Computed values

Formula, Symmetry, Case, Method, Remark, Effective mass of electrons [m_e], expt.
CsKCa2Bi2, P4mm, -, WC, -, 0.16, -
MgPb3Se2Te2, Cmmm, -, DFT-LDA, doubtful: the gap is so narrow that the bands may be inverted, 0.13, -
Li3PSe4, Pmn21, -, GGA-PBEsol, -, 0.63, -
ZrTiO4, I41md, at 12 GPa, PBEsol+U, -, 1.02, -
InGaAlSb3, Cm, -, MS-PBEl, -, 0.03, -
15R-SiC, R3m, uniaxial strain ∥ [1-100]: +1.6%, mBJ, -, 0.38, "unstrained SiC (15R, R3m): electron mass 1 m_e"
CdAs2, I4122, (100)-plane biaxial strain: +1.6%, GLLB-SC, -, 0.20, unstrained CdAs2 (I4122): electron mass 0.2 m_e
Cd3ZnSe4, P-43m, on the lattice of Cd3ZnS4, DFT-LDA, -, 0.07, -
rhombohedral BiFeO3, R3c, +5.4% shear strain between [0001] and [11-20], HSE06 hybrid DFT, doubtful: two programs disagree under PBEsol, 2.06, -
NbSCl2, C2, -, TASK, doubtful, 2.00, -
InAl3Se4, P63mc, -, TASK, -, 0.57, -
GaAlPAs, P3m1, +1.5% biaxial strain in the (0001) plane, PBEsol+D3(BJ), -, 0.11, -
Ga7AlTe3Se5, P3m1, -, rev-vdW-DF2, -, 0.08, -
Sc3Ga2Al2N7, R3m, -, HSE06 hybrid DFT, -, 0.44, -
CsScS2, P63/mmc, -, r2SCAN meta-GGA, -, 0.58, -
8H-ZnS, P63mc, (11-20)-plane biaxial strain: -1.2%, N12, -, 0.20, unstrained ZnS (phase not stated): electron mass 0.28 m_e (at Γ)
NaO2I, C2/c, -, GGA-PBEsol, -, 0.55, -
YScIn2N4, I-4m2, lattice parameters set to YScGa2N4 values, GGA-PBEsol, -, 0.53, -
Zr3HfO8, Pmm2, under +1.5% shear between [100] and [010], rev-vdW-DF2, -, 0.81, -
Bi2S3O10, C2/c, -, r2SCAN meta-GGA, -, 1.26, -
Li2NiPbO4, P2/m, -, HSE06 hybrid DFT, -, 0.42, -
Li5PTe, P4/mmm, -, HSE06 hybrid DFT, -, 0.40, -
GaY2N3, Amm2, -, r2SCAN meta-GGA, -, 0.21, -
Br, Cmce, at 1 GPa, r2SCAN+D3(BJ), doubtful, 3.98, -
SnZrO3, Amm2, +1% biaxial strain in the (010) plane, GLLB-SC, -, 0.42, -
BaPb3O4, Cmmm, -, HSE12, doubtful, 0.21, -
LaYGeN2O2, P3m1, -, HSE06 hybrid DFT, -, 0.60, -
cubic BaTiO3, Pm-3m, "-2.4% biaxial strain in the (001) plane, other dimensions held", DFT-LDA, -, 0.54, "unstrained BaTiO3 (phase not stated): electron mass 10 m_e (smallest effective mass, slightly oxygen-deficient)"
C20H16Br2, P-1, (001)-plane biaxial strain: -0.8%, rVV10, doubtful, 1.49, -
Al4AsSb3, R3m, -, r2SCAN meta-GGA, -, 0.14, -
C2Br6Zn, P21/c, under an applied pressure of 2 GPa, optPBE-vdW, -, 1.02, -
Zn7Se6Te, R3m, -, GGA-PBEsol, -, 0.08, -